Calculated properties

* CsMnGaF6 (Imma): r2SCAN+U ΔH_f -3.0 eV/atom
* anatase titanium dioxide: r2SCAN shifted to the HSE06 gap refractive index extrapolated to infinite wavelength 2.30, optical dielectric constant 5.28, refractive index at a wavelength of 589 nm 2.39, Δn(λ → ∞) 0.039, birefringence Δn at 589 nm 0.054, V_d 19; vs measured: refractive index = 2.45 (anatase), electronic permittivity = 6.25 (anatase, single crystal, from square of refractive index), size of the birefringence = 0.073 (anatase, at 589 nm, uniaxial negative)
* K₂PuNb₃O₁₂ (R3̄m, #166): DFT-r2SCAN Pu spin moment magnitude (with SOC) 1.08 μB
* Cr₂Ni₉Sn (P4/mmm, #123): DFT-r2SCAN net magnetization 0.36 T, spin polarization at the Fermi level 80 %
* TlCuMnTeSe₂ (P2₁/m, #11): DFT-r2SCAN average Bader volume of Tl 30.6 Å³, average Bader volume of Cu 13.3 Å³, average Bader volume of Mn 11.4 Å³, average Bader volume of Te 34.6 Å³, average Bader volume of Se 27.5 Å³
* O3-type sodium chromium disulfide: DFT-r2SCAN n-type DOS effective mass 2.4 m_0, effective conduction band density of states (300 K) 9.2e+19 cm⁻³, energy distance to the next-lowest conduction band with the same spin orientation 0.71 eV, separation between the spin-up and spin-down conduction band minima 0.30 eV, hole mass 4.4 m_0, density of states effective mass of holes 9.6 m_0
* La₃TiAs₅ (P6₃/mcm, #193): DFT-r2SCAN magnitude of e²qQ/h at the Ti site 16.9 MHz, highest-frequency Ti NQR line 3.62 MHz
* Fe₂Ni₆Au (C2/m, #12): DFT-r2SCAN Fermi-level density of states 0.75 per eV per atom
* K₂CdFeF₆ (I4/mmm, #139): r2SCAN+U nearest-neighbour bond length d(Fe–F) 1.99 Å, nearest-neighbour bond length d(Cd–F) 2.19 Å, nearest-neighbour bond length d(K–F) 3.00 Å
* Cs₂PS₅ (P1̄, #2): r2SCAN+rVV10 P-site V_zz 4.42 ×10²¹ V/m², EFG asymmetry (P) 0.29
* indium(III) telluride (Cm, #8): r2SCAN+rVV10 5s orbital population per In atom (occupied states) 1.1, normalized first moment of the occupied In 5s projected density of states about the VBM -5.79 eV, 5p orbital population per In atom (occupied states) 1.7, 5s orbital population per Te atom (occupied states) 1.7, normalized first moment of the occupied Te 5s projected density of states about the VBM -10.79 eV, 5p orbital population per Te atom (occupied states) 4.3
* KGaZrCl₆ (P4₂nm, #102): r2SCAN+rVV10 shifted to the HSE06 gap ordinary refractive index at 589 nm 1.89, n_c(589 nm) 1.96
* ScVF₆ (Fm3̄m, #225): DFT-HSE06 highest V on-site moment magnitude within atom-centered spheres 1.55 μB
* Y₂Cr₂O₇ (I4₁/a, #88): r2SCAN+U Curie temperature T_C 189 K, mean-field ordering temperature 268 K, T_CW 268 K, total magnon bandwidth W_mag 96 meV, spin-wave exchange stiffness D 171 meV Å², exchange stiffness constant 2.2 pJ/m
* La₆FeCl₁₁ (C2/m, #12): r2SCAN+rVV10 calculated band gap 0.4 eV
* PbBAsO₅ (P3₁, #144): DFT-r2SCAN average Bader volume of Pb 20.6 Å³, average Bader volume of B 1.2 Å³, average Bader volume of As 7.9 Å³, average Bader volume of O 14.6 Å³
* Sc₄Zr₅ (I4/mmm, #139): DFT-r2SCAN Bader partial charge averaged over Sc sites 0.97 e, Bader partial charge averaged over Zr sites -0.77 e
* CaAg₅In₇ (Imm2, #44): DFT-r2SCAN Re ε_r at 633 nm wavelength -21, Im(ε) at 633 nm 23
* yttrium(III) telluride (Fddd, #70): r2SCAN+rVV10 modulus of rigidity 23.3 GPa, modulus of elasticity in tension 57.3 GPa, ν 0.23, D_calc 5.38 g/cm³, bulk modulus under hydrostatic loading 35.2 GPa, universal anisotropy 0.32
* TaRhIrAl (I4̄m2, #119): DFT-r2SCAN mean atomic volume 15 Å^3/atom
* Hg₂CdSe₃ (Cc, #9): GW (G₀W₀@HSE06) calculated minimum direct energy gap 0.47 eV, QP renormalization factor Z_VBM 0.73, quasiparticle residue at the bottom of the conduction band 0.75
* Y₃NS₃ (P2₁/c, #14): r2SCAN shifted to the HSE06 gap refractive index extrapolated to infinite wavelength 2.38, optical dielectric constant 5.67, refractive index at a wavelength of 589 nm 2.51, Δn(λ → ∞) 0.034, birefringence Δn at 589 nm 0.043, V_d 14
* Ca₂Au₂In₃Ga (Cm, #8): DFT-r2SCAN calculated band gap in the presence of spin-orbit coupling 0.00 eV
* C9H10CeNO12 (P-1): r2SCAN+rVV10 4f orbital population per Ce atom (occupied states) 1.1, normalized first moment of the occupied Ce 4f projected density of states about the VBM -0.30 eV, 2p orbital population per C atom (occupied states) 1.9, normalized first moment of the occupied C 2p projected density of states about the VBM -7.41 eV, 2p orbital population per O atom (occupied states) 4.7, normalized first moment of the occupied O 2p projected density of states about the VBM -6.01 eV